{"compound": "ZrSn₃S₃Se₅", "space_group": "P3m1, no. 156", "method": "r2SCAN+rVV10", "directionally averaged hole effective mass (harmonic mean) [m_0]": 0.624}